DFT results

[r2SCAN meta-GGA] TaC [Fm-3m], W on Ta's site, rich limits set by the pure elements or spontaneous vacancies, ignoring other compounds (remark: not checked against measurements): E_sol(W), Ta-rich, μ_W = E_bulk(W) = 1.09 eV, E_sol(W), C-rich, μ_W = E_bulk(W) = 0.46 eV
[PBE0-D3(BJ) on r2SCAN+rVV10 geometries] low-density amorphous SiO₂, one Ar atom, at one cell's lowest site, centred 3.39 Å from the nearest atom of the undisturbed glass, closest contact Ar to O 3.40 Å (remark: not checked against measurements; the glass is a bond-switching model): binding energy of the dissolved species in the host (free gas as zero, negative if bound) = -0.22 eV
[PBEsol on r2SCAN geometries] an extra Mo atom in amorphous SiO2 with one OH group to six Si, charge +3, Fermi level at mid-gap, mean over cells' lowest sites (remark: not checked against measurements; the glass is a bond-switching model; the glass settled further in some cells): solution energy relative to bulk Mo = 7.48 eV, solution energy relative to a free Mo atom = 0.36 eV
[PBEsol on r2SCAN geometries] tetragonal TiAl₃ [I4/mmm], point defect Si_Ti, rich limits set by the pure elements or spontaneous vacancies, ignoring other compounds (remark: not checked against measurements): E_sol(Si), Ti-rich, μ_Si = E_bulk(Si) = 2.70 eV, E_sol(Si), Al-rich, μ_Si = E_bulk(Si) = 1.09 eV
[rev-vdW-DF2 on r2SCAN+rVV10 geometries] amorphous SiOCN with 11 at.% H (Si₄₀O₄₀N₁₈C₁₀H₁₄ model), one HF molecule, at one cell's lowest site, centred 1.73 Å from the nearest atom of the undisturbed glass, closest contact H to N 1.68 Å (remark: not checked against measurements; the glass is a bond-switching model; for the intact gas, which may also react with the glass): binding energy of the dissolved species in the host (free gas as zero, negative if bound) = -0.58 eV
[r2SCAN+rVV10] organosilicate glass (SiCOH) in porous form (methyl:Si = 2:3, cell formula Si₂₇C₁₈O₄₅H₅₄), one Xe atom, at one cell's lowest site, centred 3.34 Å from the nearest atom of the undisturbed glass, closest contact Xe to H 3.38 Å (remark: not checked against measurements; the glass is a bond-switching model): binding energy of the dissolved species in the host (free gas as zero, negative if bound) = -0.32 eV, zero-point energy (ZPE) contribution to the energy of solution = 0.00 eV
[DD-PBE0 on r2SCAN geometries] interstitial Mo in fluorinated silica glass (SiOF) containing 7% F, charge +2, Fermi level at mid-gap, mean over cells' lowest sites (remark: not checked against measurements; the glass is a bond-switching model): solution energy relative to a free Mo atom = -1.52 eV
[DD-PBE0 on r2SCAN geometries] interstitial Ga atom in amorphous SiOC with 9% C and no H, charge 0, mean over cells' lowest sites (remark: not checked against measurements; the glass is a bond-switching model): solution energy relative to a free Ga atom = -1.12 eV
[HSE06 on r2SCAN geometries] interstitial Y impurity in hydrogenated silicon nitride dielectric (amorphous SiN:H, [H] = 20 at.%), charge +1, Fermi level at mid-gap, mean over cells' lowest sites (remark: not checked against measurements; the glass is a bond-switching model): solution energy relative to a free Y atom = -6.13 eV
[r2SCAN meta-GGA] an extra Al atom in amorphous TiN, relaxed from the largest voids, mean over sites (remark: not checked against measurements; a learned potential made the glass; the glass settled further at some sites): solution energy relative to bulk Al = 0.51 eV
[r2SCAN+rVV10 on rescaled r2SCAN geometries] cubic RuSi [Pm3̄m], V_Ru–O complex, O next to 2 Si and 1 Ru, including the vacancy's formation, O taken from O2 gas, removed Ru referred to the pure element (remark: not checked against measurements): energy of solution ΔE_sol (ZPE not included) = 1.15 eV, energy of solution corrected for zero-point vibrations using r2SCAN frequencies = 1.18 eV
[PBEsol on r2SCAN geometries] tetragonal Nb₄N₃ [I4/mmm], point defect Al_N, the lowest of the inequivalent sites, rich limits set by the pure elements or spontaneous vacancies, ignoring other compounds (remark: not checked against measurements): E_sol(Al), Nb-rich, μ_Al = E_bulk(Al) = 4.87 eV, E_sol(Al), N-rich, μ_Al = E_bulk(Al) = 7.58 eV
[HSE06 on r2SCAN geometries] an extra Co atom in amorphous Al2O3, charge +2, Fermi level at mid-gap, mean over cells' lowest sites (remark: not checked against measurements; a learned potential made the glass): solution energy relative to a free Co atom = -3.57 eV
[RPBE on r2SCAN geometries] amorphous Ru₅₀Ta₅₀ with one added Hf atom, relaxed from the largest voids, mean over sites (remark: not checked against measurements; a learned potential made the glass): solution energy relative to bulk Hf = 0.14 eV
[PBE0-D3(BJ) on r2SCAN+rVV10 geometries] hydrogenated amorphous silicon, with 10% H (modelled as H12Si108), one triplet O2 molecule, at one cell's lowest site, centred 2.39 Å from the nearest atom of the undisturbed glass, closest contact O to H 2.43 Å (remark: not checked against measurements; a learned potential made the glass; the search can miss sites where the gas takes an electron or reacts; for the intact gas, which may also react with the glass): binding energy of the dissolved species in the host (free gas as zero, negative if bound) = 0.00 eV
[RPBE on r2SCAN geometries] orthorhombic TiSi₂ [Fddd], point defect Zn_Si, rich limits set by the pure elements or spontaneous vacancies, ignoring other compounds (remark: not checked against measurements): E_sol(Zn), Ti-rich, μ_Zn = E_bulk(Zn) = 0.29 eV, E_sol(Zn), Si-rich, μ_Zn = E_bulk(Zn) = 1.06 eV
[HSE06 on r2SCAN geometries] excess Co atom in a SiC:H dielectric with 42% H, charge +1, Fermi level at mid-gap, mean over cells' lowest sites (remark: not checked against measurements; the glass is a bond-switching model; this method may prefer other sites): solution energy relative to a free Co atom = -1.35 eV
[rev-vdW-DF2 on r2SCAN+rVV10 geometries] amorphous AlN, one H2O molecule, at one cell's lowest site, centred 2.48 Å from the nearest atom of the undisturbed glass, closest contact H to N 1.62 Å (remark: not checked against measurements; a learned potential made the glass; bonds of the glass change; for the intact gas, which may also react with the glass): binding energy of the dissolved species in the host (free gas as zero, negative if bound) = -0.22 eV
[r2SCAN+rVV10] BPSG oxide with atomic ratios B/Si = 3/14 and P/Si = 2/14 (simulation cell Si₂₈B₆P₄O₇₅), one CO2 molecule, at one cell's lowest site, centred 2.95 Å from the nearest atom of the undisturbed glass, closest contact C to O 2.94 Å (remark: not checked against measurements; the glass is a bond-switching model): binding energy of the dissolved species in the host (free gas as zero, negative if bound) = -0.48 eV, zero-point energy (ZPE) contribution to the energy of solution = 0.02 eV
[RPBE on rescaled r2SCAN geometries] hexagonal TiB₂ [P6/mmm], V_B–H complex, H next to 1 B, including the vacancy's formation, H taken from H2 gas, removed B referred to the pure element (remark: not checked against measurements): energy of solution ΔE_sol (ZPE not included) = 3.03 eV, energy of solution corrected for zero-point vibrations using r2SCAN frequencies = 3.09 eV
[PBEsol on r2SCAN geometries] an extra Mo atom in amorphous WN, relaxed from the largest voids, mean over sites (remark: not checked against measurements; a learned potential made the glass): solution energy relative to bulk Mo = -0.45 eV
[r2SCAN+rVV10] amorphous C₉₆H₅₄ (a-C:H, [H] = 36 at.%), one H2O molecule, at one cell's lowest site, centred 2.59 Å from the nearest atom of the undisturbed glass, closest contact H to H 2.25 Å (remark: not checked against measurements; the glass is a bond-switching model; for the intact gas, which may also react with the glass): binding energy of the dissolved species in the host (free gas as zero, negative if bound) = -0.55 eV, zero-point energy (ZPE) contribution to the energy of solution = 0.05 eV
[r2SCAN meta-GGA] Ir [Fm-3m], Cl trapped at a vacancy, Cl next to 9 Ir, including the vacancy's formation, Cl taken from Cl2 gas (remark: not checked against measurements): energy of solution ΔE_sol (ZPE not included) = 4.39 eV, heat of solution with zero-point correction = 4.42 eV
[PBE0-D3(BJ) on r2SCAN+rVV10 geometries] Al₂O₃ in the amorphous state, one Ar atom, at one cell's lowest site, centred 2.31 Å from the nearest atom of the undisturbed glass, closest contact Ar to O 2.54 Å (remark: not checked against measurements; a learned potential made the glass): binding energy of the dissolved species in the host (free gas as zero, negative if bound) = 1.13 eV